{"compound": "diamond cubic Si", "space_group": "Fd-3m", "system": "C on Si's site next to interstitial Cl, charge +1, C1 symmetry, local vibrational mode: the highest of 3, mainly a stretch of Si-C", "method": "HSE06 at r2SCAN's lattice", "harmonic vibrational frequency (64-site supercell, single k-point) [cm-1]": 667}